Computed values

Ge5HfN8 (I-4)
functional: DFT-r2SCAN
lattice parameter along the a axis: 6.963 Å
length of lattice vector c: 6.916 Å